Calculated properties

| Formula | Symmetry | Functional | Result |
|---|---|---|---|
| monoclinic K2NaErBr6 | P2_1/c | r2SCAN+rVV10 | mean Bader basin volume (K) 21.8 Å³; mean Bader basin volume (Na) 9.4 Å³; mean Bader basin volume (Er) 15.0 Å³; mean Bader basin volume (Br) 41.3 Å³ |
| monoclinic K3Pa2PuSe6 | C2/m | r2SCAN+rVV10 | electron density of states mass 9.6 m_e; effective density of conduction states at 300 K 7.5e+20 per cm³; distance to the next conduction band of its spin 0.00 eV; hole mass 2.9 m_e; hole density of states mass 6.0 m_e; effective density of valence states at 300 K 3.7e+20 per cm³ |
| Ba6Au3N2 | I4/mmm | r2SCAN | states at Fermi level with spin-orbit coupling 0.53 per eV per atom |
| tetragonal PdPt2Zn3 | P4/mmm | r2SCAN | mean Bader charge (Pd) -0.45 e; mean Bader charge (Pt) -0.68 e; mean Bader charge (Zn) 0.61 e |
| Zr2RhPd | Amm2 | r2SCAN | absorption of a small sphere in water (400 to 700 nm) 14 μm²/μm³; absorption of a small sphere in water (700 to 1350 nm) 5.3 μm²/μm³ |
| rhombohedral YMg2Au4In | R-3m | r2SCAN | field gradient Vzz (Y) -2.32 ×10²¹ V/m²; field gradient's asymmetry (Y) 0.00; field gradient Vzz (Mg) 1.70 ×10²¹ V/m²; field gradient's asymmetry (Mg) 0.00; quadrupole coupling size (Mg) 8.20 MHz; highest NQR line (Mg) 2.46 MHz |
| tetragonal La4CuZn3 | P4/mmm | r2SCAN | electrons per atom (filled shells, La 5d) 2.6; band centre from the Fermi level (filled shells, La 5d) -1.64 eV; electrons per atom (filled shells, La 4f) 0.2; band centre from the Fermi level (filled shells, La 4f) -1.07 eV; electrons per atom (filled shells, Cu 3d) 9.7; band centre from the Fermi level (filled shells, Cu 3d) -3.01 eV |
| Cu3Au-type Mn3Rh | - | r2SCAN | permittivity at 633 nm (ε1) 1.2; permittivity at 633 nm (ε2) 28 |